When a surface O atom (bonded to H and Al, and to Nb of the adsorbate; donating 2 H bonds to O; 0.4 Å above the adsorbate-free surface's top heavy atom) beside intact adsorbed NbF5 on hydroxylated α-Al2O3(0001), with 15.3 bridging OH per nm² (coverage 0.73 per nm²) is calculated with PBEsol ΔSCF on r2SCAN+rVV10 geometries (remark: its lab check passed, but had no case like this; a bond of the surface opens), the O 1s XPS peak position on a binding-energy scale zeroed at the adsorbate-free surface's vacuum level and calibrated with one measured line is 536.32 eV and the O 1s core-level shift with respect to the substrate line is 1.98 eV.
We ran r2SCAN ΔSCF on r2SCAN+rVV10 geometries on a surface O atom (bonded to Si, and to Mo of the adsorbate; 0.1 Å above the adsorbate-free surface's top heavy atom) beside the adsorbed product of the step O-MoOCl3* + H2O → O-MoCl3(OH)2* (earlier: MoOCl4 binds at O-H and loses Cl as HCl) on α-cristobalite SiO2(101) with 4.9 single silanols per nm² (coverage 0.61 per nm²) (remark: its lab check passed, but had no case like this; the product may have lower forms) and found that its O 1s XPS peak position on a binding-energy scale zeroed at the adsorbate-free surface's vacuum level and calibrated with one measured line is 537.69 eV, its O 1s core-level shift with respect to the substrate line is -0.28 eV, its initial-state contribution to the O 1s core-level shift relative to the substrate peak is 1.03 eV and its final-state component of the O 1s CLS (referenced to the substrate line) is -1.31 eV.
We ran PBEsol ΔSCF on r2SCAN+rVV10 geometries on a surface O atom (bonded to Hf, and to Hf of the adsorbate; 0.3 Å above the adsorbate-free surface's top heavy atom) beside the adsorbed product of the step O-H* + O-Hf(NEt2)3* → (O)2Hf(NEt2)2* + HNEt2 (earlier: Hf(NEt2)4 binds at O-H and loses NEt2 as HNEt2) on hydroxylated monoclinic HfO2(-111), with 2.3 terminal OH and 2.3 bridging OH per nm² (coverage 0.76 per nm²) (remark: its lab check passed, but had no case like this; the product may have lower forms) and found that its O 1s XPS peak position on a binding-energy scale zeroed at the adsorbate-free surface's vacuum level and calibrated with one measured line is 534.21 eV and its O 1s core-level shift with respect to the substrate line is -1.13 eV.